DFT results

With r2SCAN meta-GGA, we obtain for the K$_2$CuSbSe$_4$(1 0 0) surface in I$\bar{4}$ a VBM depth below vacuum of 5.22 eV.

With r2SCAN+U+rVV10, we obtain for the Mn$_{13}$Ge$_2$I$_{24}$(0001) surface in P$\bar{3}$1c a VBM depth below vacuum of 5.49 eV.